First-principles data

| Compound | Symmetry | Functional | Result |
|---|---|---|---|
| LaSc2N3 | Imm2 | r²SCAN | formation energy from the elements -1.86 eV/atom |
| Fe5Mn | F-43m, no. 216 | revTPSS | maximum atomic magnetic moment μ_max 3.29 Bohr magnetons; spontaneous magnetization 1.03 T; abs(P(E_F)) 21 %; FM stabilisation energy against the most favourable competing order -32 meV per magnetic atom |
| NiAuSn2Bi4 | C2/m | r2SCAN+rVV10 | V/N 27.6 Å3/atom |
| Ba4P2Te | I-42d, no. 122 | derived from the RPA on formation and cohesion (on r2SCAN's orbitals) | mass-specific heat of formation −ΔH_f/m from the RPA 1.357 kJ/g |